DFT results

We ran GGA-PBEsol on W8Ge2GaSi13 (I4mm, no. 107) (near pair) (remark: doubtful: the reference from which the result counts may be unsound) and found that its interaction energy of the pair (negative for attraction) is 0.156 eV.
We ran HSE on tin palladium telluride (SnPd7Te8) (P2/m, no. 10) (pair arrangement: intermediate) (remark: doubtful: it includes the strain energy of another functional's geometry) and found that its interaction energy of the pair (negative for attraction) is -0.253 eV.
We ran r²SCAN on sodium zinc oxide (NaZn7O8) (Fmm2, no. 42) (near pair) (remark: doubtful) and found that its interaction energy of the pair (negative for attraction) is 0.210 eV.
When Al2Sc6PO11 (P1, no. 1) (distant pair) is calculated with r²SCAN (remark: doubtful: the reference from which the result counts may be unsound), the interaction energy of the pair (negative for attraction) is 0.113 eV.
We ran PET-OMAD-S (machine-learned potential) on Ni7RhAl8 intermetallic (Cmmm, no. 65) (pair arrangement: intermediate) and found that its interaction energy of the pair (negative for attraction) is -0.001 eV.
We ran r²SCAN+D4 on Bi3Sb3O3AsS5 (Cmm2, no. 35) (pair arrangement: intermediate) (remark: doubtful) and found that its interaction energy of the pair (negative for attraction) is 1.198 eV.
We ran HSE on K5SrNa2Ag4As4 (P1) (close pair) (remark: doubtful: it includes the strain energy of another functional's geometry) and found that its interaction energy of the pair (negative for attraction) is -0.113 eV.
We ran PET-OMat-S (machine-learned potential) on Au2SiSb5Se6 (Cm, no. 8) (distant pair) (remark: doubtful: the cells may differ in a second way, such as a distortion that only some of them made, so their differences needn't come from the stated change) and found that its interaction energy of the pair (negative for attraction) is 0.118 eV.